Within phonons alone in PBEsol, at 300 K, Ni4Ga3Ge [R3] is found to have a 300 K mean free path of conduction electrons of 14.4 nm.